DFT results

Crystal & Space group & System & Functional & Remark & Result \\
\hline
Pt & Fm-3m & Pd on Pt's site & RPBE & the same calculation in PBEsol missed its lab check & isotropic elastic dipole (positive for lattice expansion) -0.6 eV \\
step in which adsorbed IrCl(CO)$_3$ and adsorbed Zn react to give adsorbed Ir(CO)$_3$ and adsorbed ZnCl on Ir(111) & - & - & rev-vdW-DF2 & this method puts whole depositions too far uphill & reaction energy at infinite separation of the adsorbed species -0.36 eV \\
Se–Rh pair (neutral atoms, isolated) & - & lowest electronic state found, spin-unrestricted & scalar-relativistic LDA & unlike r2SCAN's & number of excess majority-spin electrons at a distance of 1.3 Å 1; number of excess majority-spin electrons at a distance of 1.4 Å 1 \\
m-HfO$_2$ & - & sulfur on the oxygen site (SO), charge +3, spin 1/2, on the O site with 3 Hf at a mean 2.08 Å, about C1 symmetry, nucleus: S with 2 O at 1.70 to 1.98 Å and 3 Hf at 2.49 to 2.84 Å, part of the defect and with the most spin & HSE & this charge is never the stable one; the isotropic part lacks core polarization & A$_{iso}$(³³S) 225 MHz; ³³S axial hyperfine coupling constant b (where A∥ = a + 2b) 52.1 MHz \\
reaction cyclo[CH(Si)CHCHCHCH]* → (Cp)* + Si* on Si-terminated C49-TiSi2(021) (axes a < c < b) & - & - & r²SCAN+rVV10//rev-vdW-DF2 & not checked against measurements & reaction energy at infinite separation of the adsorbed species 0.07 eV \\
gaseous MgEt2⁻ & - & doublet, anion of: diethylmagnesium & ωB97X-D3(BJ) & - & zero point energy (ZPE) 3.413 eV \\
(001) surface of non-polar orthorhombic (Pbcn) ZrO2 & - & with water at a chemical potential of -1.0 eV from a free molecule's energy at 0 K, lowest termination found & r²SCAN+rVV10 & this method missed its lab check; the Pbcn crystal isn't quite a minimum & surface energy 0.92 J/m² \\
amorphous oxide with a metal composition of In:Ga:Zn = 2:1:1 & - & O atom (bonded to 3 In and 1 Zn; 2.87 Å from the defect) at interstitial H (charge +1; as a hydroxyl; nearest metals Ga at 2.3 Å, Zn at 2.5 Å, In at 2.7 Å, Ga at 2.7 Å and Zn at 2.8 Å) & HSE06 on r²SCAN geometries & such values missed their lab check; a learned potential made the glass & oxygen-17 quadrupolar coupling C_Q 2.64 MHz \\